Simulation summary

r2SCAN+U+rVV10 predicts that AgNiF2 in R-3m has a number of electrons in occupied 4d states per Ag atom of 9.9, an occupied Ag 4d band center relative to the Fermi level of -3.79 eV, a number of electrons in occupied 3d states per Ni atom of 8.2, an occupied Ni 3d band center relative to the Fermi level of -6.19 eV, a number of electrons in occupied 2p states per F atom of 5.7 and an occupied F 2p band center relative to the Fermi level of -8.02 eV. DFT (r2SCAN) predicts that Mg3BeAl8O16 in P63mc has a number of electrons in occupied 3p states per Al atom of 0.7, a centre of gravity of the occupied Al 3p states with respect to the top of the valence band of -3.40 eV, a number of electrons in occupied 2p states per O atom of 5.2 and a centre of gravity of the occupied O 2p states with respect to the top of the valence band of -2.26 eV. DFT (r2SCAN) gives ordered Hf0.5Zr1.5Ge in Fmm2 a number of electrons in occupied 5d states per Hf atom of 3.0, an occupied Hf 5d band center relative to the Fermi level of -1.49 eV, a number of electrons in occupied 4d states per Zr atom of 3.1, an occupied Zr 4d band center relative to the Fermi level of -1.46 eV, a number of electrons in occupied 4s states per Ge atom of 1.3 and an occupied Ge 4s band center relative to the Fermi level of -8.94 eV. DFT (r2SCAN) predicts that Sc2MgZn3 in P-3m1 has a number of electrons in occupied 3d states per Sc atom of 2.3, an occupied Sc 3d band center relative to the Fermi level of -1.65 eV, a number of electrons in occupied 3d states per Zn atom of 9.9 and an occupied Zn 3d band center relative to the Fermi level of -7.42 eV. DFT (r2SCAN) gives Sr2MgRh4Sn3 in P-4m2 a number of electrons in occupied 4d states per Rh atom of 8.7, an occupied Rh 4d band center relative to the Fermi level of -2.24 eV, a number of electrons in occupied 5s states per Sn atom of 1.5, an occupied Sn 5s band center relative to the Fermi level of -7.90 eV, a number of electrons in occupied 5p states per Sn atom of 2.9 and an occupied Sn 5p band center relative to the Fermi level of -3.03 eV. r2SCAN+U gives Ni2FeO4 in Fd-3m a number of electrons in occupied 3d states per Ni atom of 8.1, an occupied Ni 3d band center relative to the Fermi level of -3.01 eV, a number of electrons in occupied 3d states per Fe atom of 5.8, an occupied Fe 3d band center relative to the Fermi level of -5.50 eV, a number of electrons in occupied 2p states per O atom of 5.1 and an occupied O 2p band center relative to the Fermi level of -3.63 eV. DFT (r2SCAN) predicts that SrMg2CoH8 in P-3m1 has a number of electrons in occupied 3d states per Co atom of 8.1, an occupied Co 3d band center relative to the Fermi level of -3.94 eV, a number of electrons in occupied 1s states per H atom of 1.5 and an occupied H 1s band center relative to the Fermi level of -5.95 eV. DFT (r2SCAN) gives Ba2Pd3Ga in Cmcm a number of electrons in occupied 4p states per Ga atom of 2.2 and an occupied Ga 4p band center relative to the Fermi level of -2.71 eV. DFT (r2SCAN) predicts that Eu5Sn3S12 in Pmc2_1 has a number of electrons in occupied 5d states per Eu atom of 1.5, a number of electrons in occupied 4f states per Eu atom of 6.6, an occupied Eu 4f band center relative to the Fermi level of -0.51 eV, a number of electrons in occupied 5s states per Sn atom of 1.2, an occupied Sn 5s band center relative to the Fermi level of -8.35 eV and a number of electrons in occupied 5p states per Sn atom of 1.9. DFT (r2SCAN) predicts that Mg2PSe in Cmmm has a number of electrons in occupied 3p states per P atom of 4.5, a centre of gravity of the occupied P 3p states with respect to the top of the valence band of -2.37 eV, a number of electrons in occupied 4p states per Se atom of 5.4 and a centre of gravity of the occupied Se 4p states with respect to the top of the valence band of -2.58 eV. DFT (r2SCAN) gives Mg18Al11 in Cm a number of electrons in occupied 3p states per Al atom of 3.1 and an occupied Al 3p band center relative to the Fermi level of -3.14 eV. DFT (r2SCAN) gives AgCuIrF6 in P4_2nm a number of electrons in occupied 4d states per Ag atom of 9.8, an occupied Ag 4d band center relative to the Fermi level of -1.53 eV, a number of electrons in occupied 3d states per Cu atom of 9.3, an occupied Cu 3d band center relative to the Fermi level of -1.90 eV, a number of electrons in occupied 5d states per Ir atom of 6.8 and an occupied Ir 5d band center relative to the Fermi level of -2.27 eV. DFT (r2SCAN) predicts that Ti2Pt9Sn in P4/mmm has a number of electrons in occupied 3d states per Ti atom of 2.7, an occupied Ti 3d band center relative to the Fermi level of -3.45 eV, a number of electrons in occupied 5d states per Pt atom of 9.0, an occupied Pt 5d band center relative to the Fermi level of -3.93 eV, a number of electrons in occupied 5s states per Sn atom of 1.4 and an occupied Sn 5s band center relative to the Fermi level of -8.55 eV. DFT (r2SCAN) predicts that ScTi2AuN in P4/mmm has a number of electrons in occupied 3d states per Sc atom of 1.8, an occupied Sc 3d band center relative to the Fermi level of -2.50 eV, a number of electrons in occupied 3d states per Ti atom of 2.8, an occupied Ti 3d band center relative to the Fermi level of -2.04 eV, a number of electrons in occupied 5d states per Au atom of 9.5 and an occupied Au 5d band center relative to the Fermi level of -5.06 eV. DFT (r2SCAN) predicts that Ge5TeSe4 in C2/m has a number of electrons in occupied 4s states per Ge atom of 1.9, a centre of gravity of the occupied Ge 4s states with respect to the top of the valence band of -7.72 eV, a number of electrons in occupied 4p states per Ge atom of 2.0, a number of electrons in occupied 5s states per Te atom of 1.7, a centre of gravity of the occupied Te 5s states with respect to the top of the valence band of -11.95 eV and a number of electrons in occupied 5p states per Te atom of 4.1. DFT (r2SCAN) predicts that La2Cu4AlGe3 in P-4m2 has a number of electrons in occupied 3p states per Al atom of 2.3, an occupied Al 3p band center relative to the Fermi level of -3.27 eV, a number of electrons in occupied 4s states per Ge atom of 1.4, an occupied Ge 4s band center relative to the Fermi level of -8.77 eV, a number of electrons in occupied 4p states per Ge atom of 3.2 and an occupied Ge 4p band center relative to the Fermi level of -2.94 eV.